Computed values

r2SCAN, from the optical spectrum run on Li2AgSn2 (space group I4_1/amd, no. 141) finished: plasma frequency ω_p of the free electrons = 4.46 eV
r2SCAN+D4, averaged at 300 K run on W2MoTe2Se4 (space group Amm2, no. 38) finished: average hole effective mass = 0.84 m0
r2SCAN run on YNiAsH (space group P3m1, no. 156) finished: magnetization M = 0.00 μB/atom
r2SCAN+rVV10 run on beta-TeO3 finished: magnetization M = 0.00 μB/atom